Simulation summary

an extra Pt atom in amorphous HfO2, mean over cells' lowest sites / r²SCAN+rVV10 on r²SCAN geometries (remark: not checked against measurements; a learned potential made the glass) / transition level (+2/+4) above Ev: 0.69 eV / transition level (0/+2) above Ev: 1.87 eV / acceptor level (−1/0) above Ev: 3.69 eV
clean AlN(10-10) slab, O atom (in C12H10Co2O6; bonded to C, and to Al of the surface; O-C 1.19 Å, O-surface Al 2.02 Å) of reacted dicobalt hexacarbonyl tert-butylacetylene (rearranged), coverage 0.59 per nm² / r²SCAN on r²SCAN+rVV10 geometries (remark: other products may be lower) / Q_Bader of O (ground state): -1.30 e
alpha-quartz SiO2 in P3221, Mg on Si's site next to interstitial Li, net spin 2 μB at charge +1 and 1 μB at charge 0 / DD-r²SCAN (remark: the spin is unsure) / ΔQ (+1/0): 2.09 amu^½ Å / maximum atomic displacement between charge states +1 and 0: 0.17 angstrom
hydroxylated m-HfO2(-111) slab with 2.3 singly coordinated and 2.3 bridge-bonded OH groups per nm² of surface, surface O atom (bonded to 3 Hf, and to Ga of the adsorbate; 1.4 Å below the adsorbate-free surface's top heavy atom) beside the adsorbed product of the step O-H* + Ga(NMe2)3 → O-Ga(NMe2)2* + HNMe2, coverage 0.76 per nm² / r²SCAN on r²SCAN+rVV10 geometries (remark: the product may have lower forms) / Q_Bader of O (ground state): -1.36 e / final-state Bader charge of O, including the core-hole charge: -0.83 e
nickel monoaluminide (NiAl) in #221, Ru-O complex (substitutional Ru and off-center substitutional O on two Ni sites), CsCl type structure, 108-site supercell / DFT (r2SCAN) (remark: not checked against measurements; may include binding to the vacancy beside O) / maximum binding energy among the configurations examined (attraction positive): 0.119 eV
Si replacing C near the interface between nitrided SiO2 and the 4H-SiC(11-20) substrate, 6.8 Å into the 4H-SiC from interface 2, at a site bonded to 4 Si / TASK (remark: one site in one model; shallow levels aren't counted) / stable charge state in the p-type limit (EF at the top of the 4H-SiC valence band): 1 e / equilibrium charge state at EF = EC in 4H-SiC: 0.00 e
Ta2N in P-3m1, free-standing 2.94 nm thick (0001) film, 18 atomic layers, both faces Ta-terminated and cut 1.26 Å above the next N layer / PBEsol + non-self-consistent spin-orbit coupling on rescaled r²SCAN geometries / g(EF), electronic density of states per atom at the Fermi level: 0.465 states/(eV atom)
m-Hf0.5Zr0.5O2 (010) slab in vacuum (P21/c, 5 cation layers), Hf and Zr in alternate planes, bare / HSE06 on r²SCAN+rVV10 geometries (remark: not checked against measurements; the k-mesh can miss a band edge) / electron affinity measured from the bulk EC to the mean of the two surface vacuum levels: 3.54 eV
gallium phosphide (GaP), Nb on the Ga site (Nb_{Ga}), net spin 1 μB at charge +1 and 2 μB at charge 0 / HSE06 + one-dimensional multiphonon theory (remark: from an extrapolated curve; other routes probably dominate; such values missed their lab check badly, and real capture can be far faster) / σp (direct multiphonon, 300 K, q = 0): 4e-21 cm² / σp (direct multiphonon, 150 K, q = 0): 6.7e-22 cm² / σp (direct multiphonon, 450 K, q = 0): 1.7e-20 cm² / Cp (300 K, direct multiphonon capture, defect charge q = 0 before capture): 5.7e-14 cm³/s / thermal activation energy of σp near 300 K, hole capture by the defect in charge state 0: 0.09 eV
magnesium oxide (MgO), Zr on the Mg site (Zr_{Mg}), charge 0, spin 1, about D4h symmetry, nucleus: Mg with 6 O at 2.10 to 2.13 Å, 3.0 Å from the atom with the most spin, mean of 8 alike / hybrid DFT (HSE06) (remark: the isotropic part lacks core polarization) / ²⁵Mg isotropic hyperfine coupling constant: 0.54 MHz / anisotropic ²⁵Mg hyperfine coupling constant b (A∥ = a + 2b): -0.20 MHz
isolated Ni atom on F–Si(111) with one F bonded to every outermost Si atom / HSE06//r²SCAN+rVV10 (remark: the same calculation in r2SCAN+rVV10 missed its lab check on barriers; it lies within the top layers, so is no ordinary adatom; the saddle lies beneath the surface; an idealized termination) / adatom migration barrier for hopping in the most favourable direction: 0.240 eV
amorphous phase of In-Ga-Zn-O with 10:1:1 cation stoichiometry, metal with a share of the trapped electrons at an O vacancy (charge 0) / HSE06 on r²SCAN geometries (remark: such values missed their lab check, which had only other elements; a learned potential made the glass; some sites may ionize in a larger cell; some sites include a lasting rearrangement of the glass) / site-averaged magnitude of C_Q for ¹¹⁵In coordinated to 5 O (11 sites): 180 MHz
amorphous In-Zn oxide (In:Zn = 5:1), O atom (bonded to 3 In; 3.32 Å from the defect) at an O vacancy holding two H (charge +2; as one H on metal and a hydroxyl; the missing O was bonded to 2 In and 1 Zn; nearest metals Zn at 1.8 Å, In at 2.2 Å, In at 2.5 Å, In at 3.4 Å and In at 3.4 Å) / DFT (r2SCAN) (remark: such values missed their lab check; a learned potential made the glass; the sign means little, as η is near 1) / nuclear quadrupole coupling constant C_Q of ¹⁷O: -4.07 MHz / electric-field-gradient (EFG) asymmetry η: 0.98
Si-O hydrolysis step in acidic wet etching of SiO2 (modeled by the Si(OSiH3)F2-OSiH3 cluster) with aqueous H3O⁺, 4 further explicit waters, etchant at 1 mol/L, associative path / ωB97M-V/SMD//B3LYP-D4 (remark: this method missed its lab check; probably too high, as the hydronium must stay beside the bond) / G_rel of the reactant complex (RC) at 25 °C, with the infinitely separated reactants set to zero: 29.9 kJ/mol / Gibbs free energy change at 25 °C from the separated reactants to transition state 1 (Si-O bond-forming step): 61.7 kJ/mol / free-energy difference at 25 °C (first intermediate, an adduct, minus separated reactants): 52.4 kJ/mol / Gibbs free energy of TS2 (2 H transfers) relative to the separated reactants at 25 °C: 65.1 kJ/mol / second-intermediate free energy referenced to the free reactants (adduct, 25 °C): 56.7 kJ/mol / Gibbs energy ΔG of the Si–O bond-breaking transition state TS3 at 25 °C referenced to infinitely separated reactants: 62.9 kJ/mol
reactant complex of the gas-phase insertion Si(CH3)3(N(CH3)2) + SiHCl → CH3N(CH3)Si(CH3)2SiHClCH3, singlet / ωB97X-D3(BJ) / S − ΣS(free reactants) at 298 K, 1 bar: -197.0 J/(mol K) / additional inter-reactant N–Si bond distance: 2.02 angstrom / Mayer bond order for the additional inter-reactant N-Si bond: 0.61 / net charge of the first reactant fragment from Hirshfeld population analysis: 0.32 e
tetragonal rutile tin dioxide, Ga–Ga defect pair (Ga_{Sn}–Ga_{Sn}), charge -1, spin 1/2, about Cs symmetry, nucleus: O with 2 Ga at 2.17 Å and 1 Sn at 2.18 Å, with the most spin / DD-PBE0 on HSE06 geometries / ¹⁷O isotropic hyperfine coupling constant: -51.4 MHz / ¹⁷O anisotropic hfi parameter (A∥ − a)/2: -134 MHz / CQ(¹⁷O): -13.8 MHz / local spin population from Voronoi analysis: 0.926 electrons
reaction cyclo[C(CH2)CCHCHCH]* → cyclo[C(CH)CCHCHCH]* + H* on Si-terminated PtSi(011) (axes b < a < c) precovered with 15.8 Si per nm², 1.58 nm² cell / rev-vdW-DF2 (remark: not checked against measurements; the surface itself rearranges; the layer rearranges into a lower form than its reference; an adsorbed state may be short-lived; the search may have missed a lower arrangement of the layer) / reaction energy relative to isolated adsorbed species, without coadsorbate interactions: 0.33 eV
CH3CHCH3(ads) → CH3CCH3(ads) + H(ads) on Al/Cu-terminated η2-CuAl(001) in the b < c < a axis setting / r²SCAN+rVV10//rev-vdW-DF2 (remark: not checked against measurements) / reaction energy relative to isolated adsorbed species, without coadsorbate interactions: 0.88 eV
Heusler Ni2HfAl / RPBE + Boltzmann transport (remark: the same calculation in r2SCAN missed its lab check) / phonon contribution to the electrical resistivity at 295 K: 36.2 μΩ-cm / phonon contribution to the electrical resistivity at 373 K: 46.1 μΩ-cm
amorphous Si46N32C26H28 (SiCN:H, [H] = 21 at.%), reaction Si-N + H2 → Si-H + H-N of one molecule with one Si-N bond, at one 1.81 Å bond picked as typical, with the attacked Si bonded to 3 N and 1 C, and the leaving N to 3 Si at angles of 113° and 121° to the bond / r²SCAN on r²SCAN+rVV10 geometries (remark: barely checked against measurements; the glass is a bond-switching model; other bonds change too; this glass's gap and easiest reactions may be those of defects; probably about 0.2 eV too low, to judge by coupled cluster on molecules) / TS energy (relative to the isolated molecule and bare glass): 2.57 eV / transition-state energy above the molecule's lowest state beside the bond: 1.90 eV
decomposition of surface-bound SiF3 to surface-bound SiF2 and fluorine adatom on Pt(111) / optB88-vdW//rev-vdW-DF2 (remark: not checked against measurements) / reaction energy relative to isolated adsorbed species, without coadsorbate interactions: 1.60 eV
InGaZnO4 with an amorphous structure, In atom (bonded to 5 O; 3.04 Å from the defect) at an O vacancy with one H 2.3 Å away (charge +1; as H on metal; the missing O was bonded to 1 In, 1 Ga and 2 Zn; the metals nearest to the vacant site are Ga at 2.0 Å, Zn at 2.2 Å, Zn at 2.4 Å, In at 3.0 Å and Ga at 3.1 Å) / LAK on r²SCAN geometries (remark: such values missed their lab check, which had only other elements; a learned potential made the glass) / C_Q (e²qQ/h) of ¹¹⁵In: -180 MHz
amorphous oxide of In and Ga in the atomic ratio 1:2, O atom (bonded to 3 In; 3.44 Å from the defect) at an O vacancy holding one H (charge -1; as H on metal; the missing O was bonded to 1 In and 2 Ga; nearest metals Ga at 1.5 Å, In at 1.6 Å, Ga at 2.3 Å, Ga at 3.3 Å and In at 3.4 Å) / DFT (r2SCAN) (remark: not checked against measurements; a learned potential made the glass; metals trap two of the electrons, and in HSE06 such forms are almost never as stable as charge +1; without the cell's charged background, about 0.2 eV higher per unit of positive charge; with the core hole its sign may differ) / initial-state O 1s core-level shift (CLS) from the mean O binding energy in the defect-free film: -0.78 eV / O 1s BE shift (initial state only, same atom, defective minus pristine): -0.26 eV
aluminum arsenide (AlAs), vacancy on the As sublattice (V_{As}), net spin 1 μB at charge 0 and 0 μB at charge -1 / hybrid DFT (HSE06) (remark: one charge is never the lowest (negative U); such energies were too low in their lab check) / classical (Franck-Condon) emission energy for radiative electron capture at charge 0: 0.32 eV / vertical photoionisation energy for electron release from charge state -1: 1.34 eV / vertical emission energy for radiative hole capture at charge state -1: 0.74 eV / optical ionization energy (vertical) for hole detrapping from charge 0: 1.76 eV